Calculated properties

MgCd2Cl6, neutral vacant chlorine site (next to 3 Cd) in a sheet, 27-atom cell by r²SCAN (remark: doubtful) -> VBM depth below vacuum 5.6 eV
hexagonal SnSiO4 [P6_3mc] by r²SCAN -> calculated VBM–CBM gap 3.8 eV